DFT results

Compound & Symmetry & Method & Theoretical smallest direct gap [eV] \\
\hline
monoclinic AgInSeTe & Cc, #9 & HSE06 & 0.972 \\